First-principles data

## MnCoS2 (space group P-3m1), (10-10) surface, 5.7 Å film
PBEsol results
work function φ: 5.17 eV

## rock-salt lanthanum arsenide(110) surface, 19.7 Å slab
PBE results
work function φ: 3.40 eV